Simulation summary

Within DD-r²SCANH with spin-orbit coupling, LuMoO₅H (#14) is found to have a calculated bandgap of 6.01 eV.
Within HSE06 hybrid DFT, CaF₂ (calcium fluoride) (#194) is found to have a calculated bandgap of 8.19 eV. When CaF2 (Fm-3m) is measured, the band gap is 12.0 eV (298 K).